## Ge4Nb3Ti4Zr (Amm2)
r2SCAN results
average distance d_avg from Zr to the 5 nearest atoms: 2.719 Å